formula; system; method; remark; ΔE for filling V_O with ½Cl₂ (q = +2 → +1, EF = E_CBM, negative if favorable) [eV]
one Cl atom replacing one O atom in amorphous In-Ga-Zn oxide (In:Ga:Zn atomic ratio 3:2:1); per-site values, averaged; r²SCAN; "a learned potential made the glass; not checked against measurements"; -2.03